DFT results

HSE06@PBE run on ordered Cd₀.₅Zn₀.₅Te (Cm), +1.5% biaxial strain in the (001) plane finished: calculated band gap = 1.56 eV
LAK run on Pb2CGe (P-4m2) finished: formation energy = 0.96 eV/atom
BLYP run on ordered CdSe₀.₅Te₀.₅ (R3̄m) finished: density of states within about 0.2 eV of the Fermi level = 0.380 states/eV per atom, mean Fermi velocity = 3.791 10⁵ m/s
PBE+D3 run on rhombohedral antimony, +2.4% biaxial strain in the (0001) plane finished: calculated band gap = 0.00 eV; vs measured: unstrained Sb (amorphous): band gap = 0.1 eV
DFT (PBEsol) run on ordered Ge₀.₂₅Si₀.₇₅O₂ (Pmmm), -0.5% uniaxial strain along [001] finished: volume = 8.2 Å³/atom
MACE-MPA-0 (machine-learned potential) run on α-SnSe (Pnma) (remark: doubtful: it includes the strain energy of another functional's geometry) finished: formation energy = -0.44 eV/atom; vs measured: formation enthalpy = -88.7 kJ/mol (298.15 K)
DFT (PBEsol) run on CuPt-ordered InGaAs2 (R3m), +1.5% biaxial strain in the (0001) plane finished: volume = 26.0 Å³/atom
r2SCAN meta-GGA run on NbMn₂Al (Fm3̄m) finished: density of states within about 0.2 eV of the Fermi level = 0.762 states/eV per atom, mean Fermi velocity = 2.608 10⁵ m/s, spin polarisation near the Fermi level = 19.69 %, largest spin moment on one atom = 2.371 μB
PET-OMAD-S (machine-learned potential) run on Be₃La₂P₄ (P6̄m2), -0.75% biaxial strain in the (0001) plane finished: volume = 21.5 Å³/atom
optB88-vdW run on tantalum tetratelluride (P4/mcc) finished: shear modulus (Hill average) = 23.03 GPa, Young's modulus (Hill average) = 57.07 GPa, elastic constant C11 = 73.18 GPa, elastic constant C12 = 18.14 GPa, elastic constant C13 = 13.35 GPa, elastic constant C33 = 93.06 GPa
DFT (PBE) run on beta-PtO2 (Pnnm), +2.4% biaxial strain in the (001) plane finished: lowest optical phonon at the zone centre (negative if imaginary) = 163.7 cm⁻¹
r2SCAN meta-GGA run on Cd₃STe₂ (Cm), +2.4% biaxial strain in the (001) plane, other dimensions held finished: hole mass (harmonic mean over directions) = 0.230 m_e, energy relative to the unstrained cell = 10.07 meV/atom, mean in-plane stress, positive in tension = 2.226 GPa
MACE-MPA-0 (machine-learned potential) run on La₂PbSnO₆ (R3̄) finished: volume = 16.7 Å³/atom
PET-OMAD-S (machine-learned potential) run on K2TaNbO6 (P4/mmm), +5.4% shear strain between [001] and [100] finished: energy relative to the unstrained cell = 10.55 meV/atom, shear stress = 4.981 GPa
DFT (PBEsol) run on ordered Sn₀.₁₂₅Ge₀.₈₇₅S₀.₂₅Se₀.₇₅ (Pm), +0.8% biaxial strain in the (001) plane finished: calculated band gap = 0.72 eV
DFT (PBEsol) run on MgBi₂Se₄, two-dimensional crystal, on the lattice of MgIn2Se4 finished: ionization energy = 4.94 eV